DFT results

α-cristobalite SiO2(101) with 4.9 single silanols per nm², those unreacted O-H bonds that were held in place (5 per cell) around the step O-H* + Ru(EtCp)(dmpd) → O-Ru(EtCp)* + Hdmpd (dmpd = 2,4-dimethylpentadienyl), 1.6 nm² cell by finite-field PBEsol (remark: not checked against measurements; the product may have lower forms; each bond is taken as a local mode) => ΣI_IR of their stretches (after the step, E ∥ surface normal) 22 km/mol